Within DFT (PBEsol), Ag2HgGeS2Te2 (Aem2) (remark: doubtful: two programs disagree under PBEsol) is found to have a 589 nm extinction coefficient of 1.170.
CdHgSe8Si2Tl4 (P-42m, No. 111) (on the lattice of Tl4CdHgSi2Te8) was studied in SOGGA11-X (remark: doubtful), where its 589 nm extinction coefficient equals 0.000.
Pt5Ni (Cmmm) was studied in DFT (PBEsol) (remark: doubtful: two programs disagree under PBEsol), where its 589 nm extinction coefficient equals 5.015.
Pb3CdSe4 (Amm2) was studied in r²SCAN+rVV10 (remark: doubtful), where its 589 nm extinction coefficient equals 1.532.
Within revPBE0, As4S3Se2 (C2/c, No. 15) (-1.2% uniaxial strain along [100]) (remark: doubtful) is found to have a 589 nm extinction coefficient of 0.000.
CuNbO3 (P21/c) was studied in DFT (PBEsol) (remark: doubtful: two programs disagree under PBEsol), where its 589 nm extinction coefficient equals 1.515.
Within DFT (PBEsol), AgS3SnTl (Cmcm, No. 63) (+1.6% biaxial strain in the (001) plane) (remark: doubtful) is found to have a 589 nm extinction coefficient of 1.553.
Within r2SCAN meta-GGA, AsC2CdHf4 (P-6m2, No. 187) (remark: doubtful: two programs disagree under PBEsol) is found to have a 589 nm extinction coefficient of 2.353.